Computed values

Crystal; Symmetry; System; Method; Remark; Result
low-density non-crystalline InGaZnO4 (mass density 4.75 g/cm³); -; Ga atom (bonded to 4 O at 1.81 to 1.88 Å), undefected host, quenched structure no. 3; LAK on r2SCAN geometries; "such values missed their lab check; a learned potential made the glass; the sign means little, as η is near 1"; C_Q (e²qQ/h) of ⁷¹Ga -8.9 MHz
reaction Ta(CH3)3Cl2* + Al(CH3)3* → Al(CH3)3Cl* + Ta(CH3)3Cl* on the Al-terminated Al3Ta(110) surface; -; -; harmonic transition-state theory on r2SCAN+rVV10//rev-vdW-DF2; "the same calculation in rev-vdW-DF2 missed its lab check on barriers; DFT didn't follow the whole path"; log10 of the backward rate constant in site⁻¹ s⁻¹ at 300 °C and unit coverages -1.7
model native oxide of Cu: Cu2O(100), bridging OH coverage 5.6 per nm²; -; "reaction O-H* + Ru(tmm)(CO)3 → O-Ru(CO)3(tmm·H)* (Ru(tmm)(CO)3 = tricarbonyl(trimethylenemethane)ruthenium) at a full inhibitor layer of 3-hexyne (bound by hexyne + H* → C6H11*; 2.8 per nm²), 1.43 nm² supercell"; rev-vdW-DF2//r2SCAN+rVV10; not checked against measurements; "ETS relative to the separated reactants 2.68 eV; activation barrier relative to the adsorbed state 3.09 eV; change in transition-state energy on inhibition, inhibited minus uninhibited, most favourable site on each surface 2.28 eV; E(adsorbed products) − E(separated reactants) 1.89 eV"
V_O near the a-Al2O3/a-InGa3Zn2O8 interface; -; within a-Al2O3, 3.1 Å beyond interface 2, first shell of 3 Al; r²SCAN; "one site in one model; a lower structure may be missing; the same calculation in HSE06 missed its lab check"; effective correlation energy U (negative for negative-U behavior), charge state +1 -0.73 eV
O_i at an asymmetric Σ27 GB in bcc Mo ((1 -4 1)/(-11 -4 5), 35.4°); -; site ranked 2 of 87 by stability with a machine-learned interatomic potential (1 = most stable), 0.79 solute atoms/nm²; r²SCAN; the solute changed the boundary's structure; "minimum O–Mo separation 2.07 angstrom; net Bader charge of the O solute atom -1.25 e; O solute Voronoi volume 11.4 Å^3"
a-SiO2 with an OH site density of 4.1 sites/nm²; -; "reaction [C2H2N3]* + MoO2Cl2 → Cl* + [C2H2N3]MoO2Cl at a full inhibitor layer of 1,2,4-triazole (bound by triazole + OH* → C2H2N3* + H2O; 3.4 per nm²), less one molecule per cell,, 1.45 nm² supercell, gas pressure 10 Pa"; transition-state theory on HSE06-D3(BJ)//r2SCAN+rVV10; "not checked against measurements; one patch of a glass that a learned potential made; the slab has a lower form; with estimated vibrations"; "lg(r_net / s⁻¹) per site, competing pathways excluded, T = 250 °C -0.5; lg(r_net / s⁻¹) per site, competing pathways excluded, T = 400 °C -0.6; lg(r_net / s⁻¹) per site, competing pathways excluded, T = 550 °C -0.6"
amorphous ternary oxide containing gallium and zinc in a mole ratio of 1 to 1; -; "Ga atom (neighbours O at 1.85, 1.86, 1.87 and 1.88 Å; nearest metal Zn at 3.00 Å; 4.25 Å from the defect) at an O vacancy (charge +1; the missing O was bonded to 2 Ga and 2 Zn; nearest metals Ga at 1.7 Å, Zn at 2.0 Å, Ga at 2.5 Å, Zn at 2.7 Å and Zn at 2.9 Å)"; HSE06 on r2SCAN geometries; "a learned potential made the glass; this form is never the stable one in HSE06"; "s contribution to the local spin moment in the PAW sphere 0.006 electrons; np↑ − np↓ within the atomic PAW sphere 0.006 electrons; d spin density integrated over the atom's PAW sphere 0.001 electrons"
reaction Ru(Cp)* → Ru* + (Cp)* on Ru(0001); -; -; harmonic transition-state theory on RPBE//rev-vdW-DF2; DFT didn't follow the whole path; "log₁₀ of the forward rate constant kf (s⁻¹) at 200 °C -4.3; log₁₀ of the forward rate constant kf (s⁻¹) at 300 °C -1.6; log₁₀ of the forward rate constant kf (s⁻¹) at 400 °C 0.3; log10 of the backward rate constant in site⁻¹ s⁻¹ at 300 °C and unit coverages 3.9"
the reaction Al(CH3)F* → Al(CH3)* + F* on W(110); -; -; r2SCAN+rVV10//rev-vdW-DF2; this method puts whole depositions too far uphill; ΔrE for separately adsorbed species 0.19 eV
amorphous InGaZnO_x (In/Ga/Zn molar ratio 1/3/2); -; "Zn atom (neighbours O at 1.90, 2.09, 2.11 and 2.43 Å; H at 1.67 Å; nearest metal In at 2.94 Å; 1.67 Å from the defect) at an O vacancy holding one H (charge -1; as H on metal; the missing O was bonded to 1 In and 2 Ga; nearest metals Ga at 1.5 Å, Ga at 1.7 Å, In at 2.7 Å, Zn at 3.1 Å and In at 3.5 Å)"; HSE06 on r2SCAN geometries; "such values missed their lab check; a learned potential made the glass; metals trap two of the electrons, and in HSE06 such forms are almost never as stable as charge +1"; "⁶⁷Zn C_Q -33.8 MHz; electric field gradient asymmetry parameter 0.36"
amorphous InGaZnO_x (In/Ga/Zn molar ratio 4/2/3); -; O atom (bonded to 2 In and 2 Zn at 1.98 to 2.40 Å), undefected host, quenched structure no. 4; HSE06 on r2SCAN geometries; "such values missed their lab check; a learned potential made the glass"; C_Q (e²qQ/h) of ¹⁷O -2.37 MHz
cleavage of the Si–O bond by aqueous HF2⁻ in the Si(OH)F2-OSiH3 cluster model of SiO2; -; no further explicit waters, etchant at 1 mol/L, associative path; ωB97M-V/SMD//B3LYP-D4; "this method missed its lab check; the change with temperature is unreliable; with so few waters the separated reactants lie too high, so the etchant seems too reactive"; "effective activation Gibbs energy at 80 °C (maximum rise above the lowest preceding minimum, reactants included) 47.6 kJ/mol; per-bond log10 TST rate (rate in s⁻¹) for 1 M etchant at T = 80 °C 5.8"
the reaction SiH3* → SiH2* + H* on Mo/Si-terminated tetragonal MoSi2(110); -; -; RPBE//rev-vdW-DF2; not checked against measurements; ΔrE for separately adsorbed species -0.18 eV
Ru(EtCp)2 adsorbed on bare AlN(10-10); -; not dissociated, surface concentration 0.59E14 cm-2; r2SCAN+rVV10; "not checked against measurements; partly dissociated, with a bond stretched by over 18%"; E_ads (negative for stable adsorption) -1.57 eV
gas-phase dissociative ionization e⁻ + GaMe2(O2CH) → GaMe(O2CH)⁺ + CH3 + 2 e⁻; -; -; CCSD(T)//ωB97X-D3(BJ); not checked against measurements; thermodynamic threshold (T = 0 K) 10.06 eV
an isolated pair of neutral Cl and Ta atoms; -; lowest electronic state found, classical scattering by the repulsive part of the potential, by centre-of-mass energy; scalar-relativistic PBE0; not checked against measurements; "momentum-transport cross section for collisions at 100 eV 4.14 Å²; momentum-transport cross section for collisions at 300 eV 2.55 Å²; momentum-transport cross section for collisions at 1000 eV 1.35 Å²; momentum-transport cross section for collisions at 3000 eV 0.698 Å²"
amorphous Al2O3 with 7.2 OH per nm²; -; "C atom (bonded to O and 2 C; C-O 1.27 Å, C-C 1.39 to 1.54 Å) of intact adsorbed hexafluoroacetylacetone (enol), coverage 0.90 per nm²"; PBEsol ΔSCF on r2SCAN+rVV10 geometries; "its lab check passed, but had no case like this; one small patch, and a learned potential made the glass; the surface is metastable, as it has a lower form; less sure, as electrons probably drifted into a level that the hole pulls down"; C 1s core-electron binding energy (CEBE) from the adsorbate-free substrate's vacuum level on a scale anchored to one measured line 293.13 eV
bare TiN (100) substrate; -; "C atom (bonded to 3 H and C; 2.8 Å above the adsorbate-free surface's top heavy atom; one of 2 alike) of intact adsorbed tBuCOOH, adsorbate coverage of 0.86 per nm²"; r2SCAN ΔSCF on r2SCAN+rVV10 geometries; "not checked against measurements; at best metastable, as a reacted form is lower; the hole is probably overscreened in this small cell"; "core-level C 1s binding-energy shift (relative to C bonded to 3 H and C in gaseous tBuCOOH, after adding the adsorbate-free surface's work function) -2.08 eV; final-state (screening) part of the C 1s shift (relative to C bonded to 3 H and C in gaseous tBuCOOH, after adding the adsorbate-free surface's work function) -1.98 eV"
Cl-Si(100)(2×1) with one Si-Cl bond on each dimer atom; -; one impact of a neutral 25 eV Ar atom, incident along the normal, aimed at a point 0.1 Å from the middle of the widest gap between the top atoms, on a line that passes 1.90 Å from Si 1.2 Å below the top and 0.15 Å from Si 2.5 Å below the top, slab at 0 K, at the moment of the greatest force on the projectile; PBEsol on r2SCAN geometries; "not checked against measurements; one trajectory, not a mean"; potential energy change ΔE_pot from the resting slab and far-off projectile 12.91 eV
scandium–selenium neutral-atom pair in isolation; -; lowest-energy electronic solution found, head-on encounter, energy as ECM; scalar-relativistic PBE0; not checked against measurements; "minimum internuclear distance at a collision energy of 1000 eV 0.537 angstrom; minimum internuclear distance at a collision energy of 3000 eV 0.3724 angstrom"
gaseous WCl5(NHMe)⁺; -; doublet, cation of: pentachloro(methylamido)tungsten; ωB97X-D3(BJ); the ion is at best metastable; widest angle at tungsten between W–Cl and W–N bonds 179 deg
reaction SiBr2N(CH3)2* → SiBrN(CH3)2* + Br* on Si-terminated ZrSi2(021) (axes c < a < b); -; -; optB88-vdW//rev-vdW-DF2; "the same calculation in rev-vdW-DF2 missed its lab check; no saddle, as the path falls straight to the products"; proposed-path barrier height above the adsorbed initial state 0.08 eV
TiAl; P4/mmm; antisite disorder, long-range order parameter 0.49, where 1 is ordered and 0 random, atoms at rest, averaged over directions; LDA + Kubo-Greenwood on PBEsol geometries; not checked against measurements; residual resistivity ρ0 150 μΩ-cm
HfO2 (amorphous, 6.7 surface OH per nm²); -; "N atom (in C6H18HfN3; bonded to 2 C and Hf; accepting an H bond from O; one of 2 alike) of the adsorbed product of the step O-H* + Hf(NMe2)4 → O-Hf(NMe2)3* + HNMe2, adsorbate coverage of 0.84 per nm²"; r2SCAN ΔSCF on r2SCAN+rVV10 geometries; "not checked against measurements; one small patch, and a learned potential made the glass; the product may have lower forms"; "N 1s BE shift from N attached to 2 C and one Hf in TDMAHf vapor -0.90 eV; N 1s core-level shift in the initial-state approximation, referenced to N bonded to 2 C and Hf in gas-phase Hf[N(CH3)2]4 -0.05 eV; screening component of ΔEB(N 1s) vs. N bound to 2 C and Hf in TDMAH vapor -0.85 eV"
α-As2Te3; -; Na on the As site (NaAs), Wyckoff position 4i, 3-fold coordinated by Te, average bond length 2.66 Å; DD-RSH-CAM; -; "minimum Na–Te interatomic distance in charge state 0 3.14 angstrom; off-center distance of the Na dopant, charge state 0 0.66 angstrom; minimum Na–Te interatomic distance in charge state -2 3.06 angstrom; off-center distance of the Na dopant, charge state -2 0.80 angstrom"
gaseous BCl2(AsH3); -; name: (arsine)dichloroboron; ωB97X-D3(BJ); -; "B–Cl distance (center to ligand) 1.777 angstrom; B–As distance 1.982 angstrom; θ(As–B–Cl) 115 deg; Cl–B–Cl interatomic angle 122 deg"
second transition state in the aqueous cleavage of the Ge-Ge bond of Ge(GeH3)(OH)2-GeH3 (a cluster model of germanium) by water (helped by F⁻); -; "3 further explicit waters, etchant at 1 mol/L, direct path with no adduct; at this point: H transfer"; ωB97M-V/SMD//B3LYP-D4; -; "IAO partial charge of the central Ge 1.33 e; intrinsic atomic orbital (IAO) charge of the departing germanium -0.36 e"
amorphous In-Ga-Zn oxide (In:Ga:Zn = 3:2:1); -; "O atom (bonded to 2 In and 1 Zn; 3.55 Å from the defect) at interstitial H (charge -1; as a hydroxyl; nearest metals Ga at 2.4 Å, Zn at 2.6 Å, In at 2.7 Å, Ga at 2.8 Å and In at 2.9 Å)"; HSE06 on r2SCAN geometries; "such values missed their lab check; a learned potential made the glass; it may ionize in a larger cell; metals trap two of the electrons, and in HSE06 such forms are almost never as stable as charge +1"; C_Q (e²qQ/h) of ¹⁷O 5.88 MHz
N on O's site in amorphous In-Zn oxide (In:Zn = 1:1); -; at an O site originally bonded to Zn at 1.96 Å, In at 2.09 Å, In at 2.14 Å, Zn at 2.22 Å; HSE06 (relaxed in HSE06); "a learned potential made the glass; not checked against measurements, and a related check on crystals missed; one site in one model"; "Ec − ε(1-/0) 0.24 eV; ε(1-/0) − Ev 1.88 eV"
B_i at the (113) twin boundary in TiSi2 (C54); -; 1.4 solute atoms per nm², with a the shortest axis and c the longest; GGA-PBEsol; not checked against measurements; energy of segregation from the same kind of site in bulk TiSi2 to the most stable site (negative if bound) -0.84 eV
gaseous i-C3F7OCH3; -; name: heptafluoroisopropyl methyl ether; ωB97M-V//ωB97X-D3(BJ); -; cation relaxation energy (E_relaxed − E_neutral geometry) -0.82 eV
an α-In2Se3-type monolayer of Ga2Se3; -; at -2% biaxial strain, uniform polarization reversal at fixed lattice, starting with the fourfold metal below and sixfold above, s is the path length over all atoms; r2SCAN+rVV10; not checked against measurements; electrostatic potential difference Δφ at reaction coordinate s = 2.18 Å, vacuum above minus below 0.00 V